amorphous-phase InGaZnO₄, O atom (bonded to 2 In and 2 Ga; 2.35 Å from the defect) at interstitial H (charge +1; as a hydroxyl; nearest metals Ga at 2.4 Å, Zn at 2.4 Å, Zn at 2.5 Å, Zn at 2.8 Å and Ga at 2.9 Å); r²SCAN (remark: such values missed their lab check; a learned potential made the glass); ¹⁷O quadrupolar coupling constant C_Q: 2.75 MHz; electric field gradient asymmetry parameter: 0.79
amorphous multicomponent oxide with In, Ga and Zn cations in a mole ratio of 1:3:6, O atom (bonded to 2 Ga and 2 Zn; 2.76 Å from the defect) at an O vacancy holding two H (charge +2; as one H on metal and a hydroxyl; the missing O was bonded to 1 Ga and 3 Zn; nearest metals Ga at 1.7 Å, Zn at 2.0 Å, Zn at 2.1 Å, Zn at 2.4 Å and Ga at 3.3 Å); HSE06 on r2SCAN geometries (remark: such values missed their lab check; a learned potential made the glass; includes a lasting rearrangement of the glass; the sign means little, as η is near 1); ¹⁷O quadrupolar coupling constant C_Q: 3.16 MHz
amorphous multicomponent oxide with In, Ga and Zn cations in a mole ratio of 3:1:1, O atom (bonded to 3 In and 1 Ga at 2.00 to 2.34 Å), non-defective cell, melt-quench realization 4; r2SCAN with semicore states (remark: such values missed their lab check; a learned potential made the glass; the sign means little, as η is near 1); ¹⁷O quadrupolar coupling constant C_Q: -1.08 MHz
amorphous In-Ga-Zn oxide (In:Ga:Zn = 10:1:1), O atom (bonded to 3 In at 2.05 to 2.12 Å), defect-free, quenched sample 1; r²SCAN (remark: such values missed their lab check; a learned potential made the glass); ¹⁷O quadrupolar coupling constant C_Q: 4.32 MHz; electric field gradient asymmetry parameter: 0.29